First-principles data

MeOH adsorbed on chlorinated monoclinic HfO2(-111), with 2.3 terminal Cl and 6.9 bridging Cl per nm², coverage 0.76 per nm², intact; rev-vdW-DF2//r2SCAN+rVV10 (remark: not checked against measurements); adsorption energy (negative if bound): -0.44 eV